Computed values

Within B3PW91, post-perovskite NaZnF3 [Cmcm] is found to have a calculated VBM–CBM gap of 6.82 eV.
ZnHf2N [R-3m] was studied in PET-OMAD-S (machine-learned potential), where its elastic constant C44 equals 92.30 GPa, its largest normal-mode wavenumber at the simulation cell's Brillouin-zone center equals 528.0 1/cm, its Poisson's ratio (Voigt–Reuss–Hill average) equals 0.268, its v_L (polycrystal) equals 4.601 km/s, its speed of sound (shear waves, polycrystal) equals 2.591 km/s and its elastic-constant Debye temperature T_D equals 347.9 K.